Simulation summary

Calculations on a Zn atom (bonded to 4 O at 1.95 to 2.03 Å) in InGaZnO4 in a low-density amorphous state at 4.75 g/cm³ (quenched sample no. 3, free of defects) with LAK on r2SCAN geometries (remark: such values missed their lab check; a learned potential made the glass) yield a quadrupole coupling C_Q of ⁶⁷Zn of 9.9 MHz.